Calculated properties

Calculations on a lanthanum substitutional on zirconium adjacent to an oxygen monovacancy in zircon (ZrSiO4) (charge +2, spin 1/2, about C1 symmetry, nucleus: La with 7 O at 2.28 to 2.44 Å, part of the defect, 4.85 Å from the atom with the most spin) with r2SCAN on HSE06 geometries (remark: the defect's images may have set the spin's place) yield a site spin magnetisation (Voronoi-cell integration) of 0.005 electrons. With r2SCAN+rVV10//rev-vdW-DF2, we obtain for the reaction HCOOH* → HCO* + OH* on Ir(111) precovered with 1.9 hfac per nm² (1.61 nm² cell, hfac: hexafluoroacetylacetonate) (remark: the same calculation in rev-vdW-DF2 missed its lab check on clean surfaces' barriers) an ETS − EIS, with the adsorbed reactant as initial state of 0.33 eV. Calculations on a zinc substitutional on tantalum in titanium tantalum nitride (TiTaN2) (I4_1/amd, no. 141) (an ordered alloy) with DFT-r2SCAN (remark: not checked against measurements) yield a dissolution energy of Zn with elemental bulk Zn and Ta as reference states of 1.75 eV. Calculations on Si on C's site near the interface of nitrided SiO2 on the polar faces of 4H-SiC (0.4 Å into the 4H-SiC from interface 2, the C face, (000-1), of 4H-SiC against nitrided SiO2, at a site bonded to 1 O + 3 Si) with HISS (remark: one site in one model; one charge is only metastable; a charge may be bound only by the small cell; the same calculation in HSE06 missed its lab check) yield an Et − Ev (0/-1), 4H-SiC of 4.17 eV and an Et − Ev (-1/-2), 4H-SiC of 4.48 eV. With optB88-vdW//rev-vdW-DF2, we obtain for the decomposition of adsorbed Ta(CH3)2(NH2)Cl2 to adsorbed Ta(CH3)2(NH)Cl2 and adsorbed H on the nitrogen-terminated (10-11) face of ε-TaN (remark: this method puts whole depositions too far uphill; a bond is so stretched that an adsorbate may be little more than its pieces) a reaction energy for separately adsorbed reactants and products of -0.93 eV. With rev-vdW-DF2, we obtain for CH3 adsorbed on Al/Ni-terminated NiAl(110) precovered with 2.4 dmap per nm² (1.64 nm² cell, dmap: 1-dimethylamino-2-propoxide) (remark: this method missed its lab check on clean surfaces; the layer rearranges into a lower form than its reference; the clean surface's cell may differ in width) a change in E_ads with respect to the pristine surface (positive = less strongly bound) of 0.14 eV. With LAK on r2SCAN geometries, we obtain for an O atom (bonded to 4 In; 3.96 Å from the defect) at interstitial H (charge -1; as H on metal; nearest metals Zn at 1.7 Å, In at 1.9 Å, Zn at 2.2 Å, Zn at 3.3 Å and In at 3.5 Å) in a-InGaZnO (In:Ga:Zn = 5:1:6) (remark: such values missed their lab check; a learned potential made the glass; usually not the lowest form at this charge) a ¹⁷O quadrupolar coupling constant C_Q of 2.14 MHz. Calculations on gaseous CrO2(OH) (name: hydroxodioxochromium) with binary-encounter-Bethe (BEB) theory on G0W0 levels//ωB97X-D3(BJ) (remark: not checked against measurements) yield a maximum total electron-impact ionization cross section of 8.36 Å² and an E(σ_max) for electron-impact ionization of 100 eV. Calculations on MoF6 adsorbed on the bare (111) facet of Al (coverage 0.91 per nm², intact) with r2SCAN+rVV10 (remark: at best metastable, as a reacted form is lower in r2SCAN+rVV10) yield a surface deformation energy of 0.19 eV, a molecular deformation energy on adsorption of 3.05 eV, an E_int between the deformed adsorbate and surface of -6.88 eV and an adsorption energy contribution from nonlocal vdW correlation of -0.23 eV. Calculations on interfacial Pd in the Cu(111)/two-layer graphene coincidence supercell (one solute atom per 0.66 nm², matched at 12:13 surface cells, rotated by 16.1°, graphene strained by -1.5% and -1.5%) with rev-vdW-DF2 (remark: the same calculation in r2SCAN missed its lab check; an idealized interface, with no sites tried inside the graphene) yield a ΔW_sep per solute atom (Rice-Wang), solute on the Cu fracture surface, negative for embrittlement of 0.04 eV. Calculations on the Ge-Ge bond scission of the Ge model cluster GeH(GeH3)(OH)-GeH3 by F⁻ in the presence of NH4⁺ in water (3 further explicit waters, etchant at 1 mol/L, its parts already together, an alternative to the lowest path found, direct path with no adduct) with r2SCAN-D4/SMD//B3LYP-D4 (remark: this method missed its lab check; ωB97M-V's barriers for Ge and SiGe are far above those from measured etch rates) yield an activation free energy at 25 °C (largest rise from the reactants or any earlier minimum) of 111.4 kJ/mol. With r2SCAN ΔSCF on r2SCAN+rVV10 geometries, we obtain for an Al atom (in CH3AlCl; bonded to C and Cl, and to 2 N and Ga of the surface) of reacted AlMe2Cl (split into CH3AlCl (on Ga and N) and CH3 (on Ga)) on clean GaN(10-10) (coverage 1.01 per nm²) (remark: not checked against measurements; other products may be lower) a shift in Al 2p3/2 binding energy from that of Al bonded to 2 C and Cl in gas-phase dimethylaluminum chloride (DMAC) of -1.55 eV, a ΔEi of the Al 2p3/2 level w.r.t. Al bonded to 2 C and Cl in gaseous AlMe2Cl of 0.29 eV and a final-state part of the Al 2p3/2 binding-energy shift vs. Al bonded to 2 C and Cl in gas-phase AlMe2Cl of -1.84 eV. Calculations on the elementary step *CNH2 → *CNH + *H on tetragonal-phase MoSi2(110) with mixed Mo/Si termination with optB88-vdW//rev-vdW-DF2 (remark: the same calculation in rev-vdW-DF2 missed its lab check) yield an ETS − EIS, with the adsorbed reactant as initial state of 1.33 eV. Calculations on an ordered monolayer of the thiol C8H18S (R-SH → RS* + ½ H2, R = octyl) on bare Ru(10-10) (4.36 molecules per nm², 1 per cell) with rev-vdW-DF2 (remark: this kind of calculation missed its lab check) yield a film thickness from the topmost atom of the uncoated substrate to the topmost atom of the monolayer, ignoring hydrogen of 9.5 angstrom. Calculations on an ordered monolayer of the alcohol C12H26O (R-OH → RO* + ½ H2, R = dodecyl) on bare Rh(111) with BEEF-vdW on rev-vdW-DF2 geometries (remark: this kind of calculation missed its lab check) yield a packing density with the lowest energy per molecule among 4.02, 4.6 and 5.36 of 5.36 molecules/nm². With DFT-r2SCAN, we obtain for an O atom (bonded to 1 In and 2 Ga; to 2 In and 2 Ga without the defect; 2.95 Å from the defect) at an O vacancy (charge +2; the missing O was bonded to 1 In and 2 Ga; nearest metals Ga at 1.9 Å, In at 2.0 Å, Ga at 2.2 Å, In at 2.9 Å and Ga at 3.6 Å) in amorphous In-Ga-Zn oxide (In:Ga:Zn = 2:3:1) (remark: not checked against measurements; a learned potential made the glass; includes a lasting rearrangement of the glass; without the cell's charged background, about 0.2 eV higher per unit of positive charge; with the core hole its sign may differ) an initial-state ΔBE(O 1s) vs. the O mean in the defect-free film of 0.38 eV and an initial-state O 1s core-level shift (CLS) from the same atom's binding energy in the pristine structure of 0.30 eV.